Within RPBE on r²SCAN geometries, Ti interstitial migration in Pd2 Si1 in P-62m (remark: not checked against measurements) is found to have a diffusion barrier along [001] of 2.19 eV, an upper bound on the barrier to 3D long-range migration, Em of 3.32 eV and a transition-state solution energy of Ti, highest saddle, vs. elemental bulk Ti of 2.24 eV.
A complex of a Ga atom occupying a Zr lattice site and a Cl atom occupying an O lattice site in monoclinic ZrO2 (charge -1, spin 1/2, on the O site with 3 Zr at a mean 2.09 Å, about C1 symmetry, nucleus: Zr with 7 O at 2.03 to 2.32 Å, 3.97 Å from the atom with the most spin) was studied in HSE06 (remark: hardly checked against measurements for such a metal; this charge is never the stable one; much of the isotropic part may be the PAW potential's error; the isotropic part is numerically unsure by about 3 MHz; the orbital term is left out, and may be large; the isotropic part lacks core polarization), where its smallest-magnitude principal value of the ⁹¹Zr hyperfine tensor equals 4.27 MHz, its intermediate-magnitude principal value of the ⁹¹Zr hyperfine tensor equals 4.75 MHz and its A(⁹¹Zr) principal value (largest in magnitude) equals 6.83 MHz.
a single Pd adatom at a densely packed step edge of Pt(100) was studied in GGA-PBEsol (remark: the same calculation in r2SCAN+rVV10 missed its lab check on barriers), where its hop barrier on the terrace at the top of the step equals 0.914 eV, its step-edge diffusion barrier (hopping along the step's foot) equals 0.587 eV, its step-down diffusion barrier via the hopping mechanism, relative to the upper-edge site equals 1.101 eV, its ΔEES for the hopping mechanism, ETS(descent) − ETS(terrace) equals 0.158 eV, its energy barrier for an adatom at the upper step edge to descend by exchange with a step-edge atom equals 1.288 eV and its Ehrlich–Schwöbel barrier via atomic exchange (saddle-point energy at the step minus that on the terrace) equals 0.345 eV.
P interstitial migration in O2 Ru1 in P42/mnm (along [001], the slowest diffusion direction) was studied in RPBE + harmonic transition-state theory on rescaled r²SCAN geometries and vibrations (remark: not checked against measurements; run without spin, though r2SCAN would give the crystal moments; one saddle of the network is mostly a move of host atoms, with an assumed prefactor; a lower path may have been missed; most of the impurity would be trapped at vacancies, so a measured diffusivity would be lower), where its log₁₀ D (D in m²/s) at 100 °C equals -31.0, its log₁₀ D (D in m²/s) at 400 °C equals -20.4, its log₁₀ D (D in m²/s) at 800 °C equals -15.5, its diffusion activation energy Q (from the slope of the Arrhenius plot at 400 °C) equals 1.76 eV and its log10 of the diffusion pre-exponential factor D0 (m²/s) at 400 °C equals -7.3.
a (111) BaTiO3/CaTiO3 perovskite SL (2 and 2 cation planes in turn, stress-free, space group R3) was studied in LDA (remark: not checked against measurements), where its theoretical energy gap equals 2.38 eV.
An In atom (bonded to 6 O; 2.49 Å from the defect) at an O vacancy holding one H (charge -1; as H on metal; the missing O was bonded to 3 In and 1 Zn; nearest metals In at 1.9 Å, In at 2.1 Å, In at 2.6 Å, Zn at 2.7 Å and In at 2.9 Å) in amorphous oxide of In and Zn in the atomic ratio 2:1 was studied in r²SCAN (remark: not checked against measurements; a learned potential made the glass; it may ionize in a larger cell; metals trap two of the electrons, and in HSE06 such forms are almost never as stable as charge +1; without the cell's charged background, about 0.2 eV higher per unit of positive charge; with the core hole its sign may differ), where its initial-state In 1s core-level shift (CLS) from the mean In binding energy in the defect-free film equals 0.26 eV and its In 1s BE shift (initial state only, same atom, defective minus pristine) equals 0.26 eV.
Within HSE06//r²SCAN+rVV10, the reaction 1/2 H2(g) → H(surface) on Si(110):H with one H on every top-layer Si atom, plus 9.6 adsorbed H per nm² (A = 1.25 nm² per surface cell) (remark: r2SCAN+rVV10 missed its lab check on metals; a rebuilt layer, which a real surface needn't reach) is found to have a mean energy of reaction for building up this coverage from zero of 0.03 eV and a coverage-averaged reaction energy, 6.4 nm⁻² → this coverage of 0.01 eV.
Within rev-vdW-DF2, SiIOCH3* → CH3O* + SiI* on HfSi(210) (Si-term., b < c < a) (remark: not checked against measurements) is found to have a ΔE_rxn (species adsorbed separately) of 0.06 eV.
Within HSE06, a complex of H in an interstitial position and a Li atom occupying a Ga lattice site in beta-Ga2O3 in C2/m (at the Ga site with 4 O neighbors (average distance 1.84 Å), spin moment 1 μB in the +2 charge state and 2 μB in the +1 charge state) (remark: the same atoms are lower as another defect) is found to have a configuration-coordinate difference ΔQ between the q = +2 and q = +1 equilibrium geometries of 3.95 amu^½ Å and a ΔR_max between charge states +2 and +1 of 0.58 Å.
As on O's site in wurtzite ZnO in P63mc (net spin 2 μB at charge +1 and 1 μB at charge 0) was studied in HSE06, where its (0/+1) donor level above the valence band equals 1.35 eV and its (0/+1) donor level below the conduction band equals 1.20 eV.
Within GGA-PBEsol, the band of the O-H stretch of hydrogen-bonded OH bonded to Ga and In (the lower in wavenumber of 2 such; one mode per cell) at the reacting site after the step O-H* + MoO2Cl2 → O-MoO2Cl* + HCl on amorphous InGaZnO4 surface with 6.9 OH groups per nm² (A_cell = 1.2 nm²) (remark: one small patch, and a learned potential made the glass; the product may have lower forms) is found to have an average length of the stretching bonds of 1.008 Å.
Within B2GP-PLYP-D3(BJ)//ωB97X-D3(BJ), the gas-phase dissociation HfCl3(hmds) → HfCl2(hmds) + Cl (hmds: bis(trimethylsilyl)amido) (remark: not checked against measurements) is found to have a ΔE_diss(0 K) of 5.31 eV.